Computed values

| Compound | Space group | Theory | Calculated width of the largest electronic gap close to EF [eV] | Calculated energy gap between occupied and unoccupied states [eV] |
|---|---|---|---|---|
| orthorhombic In₈PAs₆Sb | Fmm2 | SOGGA11-X | 1.951 | 1.951 |
| tetragonal Y₂ScAlN₄ | I4̄ | hybrid DFT (HSE06) | 3.296 | 3.296 |